First-principles data

According to DD-PBE0 on HSE06 geometries, the Sc_Zr–V_O pair in m-zirconia (charge 0, spin 1/2, on the O site with 3 Zr at a mean 2.09 Å, about C1 symmetry, nucleus: Zr with 6 O at 2.04 to 2.26 Å, with the most spin) (remark: hardly checked against measurements for such a metal; the orbital term is left out, and may be large; the isotropic part lacks core polarization) has a Zr-91 spin-dipolar hyperfine constant A_dip (A∥ = A_iso + 2A_dip) of -14.9 MHz.